Simulation summary

[PET-OMat-S (machine-learned potential)] (101̄0)-oriented CuRbCs₄Sb₂ surface [R3̄m], 9.1 Å film: surface energy = 0.15 J/m2
[PET-OMAD-S (machine-learned potential)] (010)-oriented In₅Rh₂Ba surface [Immm], 19.5 Å film: surface energy = 0.90 J/m2
[r²SCAN+SOC] (100)-oriented Sc₅SbSe₄ surface [Immm], 11.0 Å film (remark: doubtful: it includes the strain energy of another functional's geometry): surface energy = 0.45 J/m2
[PET-OMat-S (machine-learned potential)] ScAsS [P4/nmm], (100) surface, 10.9 Å film: surface energy = 0.69 J/m2
[MS0] (100)-oriented CdSbP surface [C2], 6.6 Å film (remark: doubtful: it includes the strain energy of another functional's geometry): surface energy = 0.63 J/m2
[r2SCAN] (100)-oriented TaTiScO₆ surface [P4₂nm], 7.1 Å film: surface energy = 1.18 J/m2
[r2SCAN] (001)-oriented AlLiH₄ surface [I4₁/a], 7.8 Å film: surface energy = 0.16 J/m2
[SevenNet-l3i5 (machine-learned potential)] (010)-oriented ordered Mg₀.₂Zn₀.₈O surface [Immm], 8.5 Å film: surface energy = 0.60 J/m2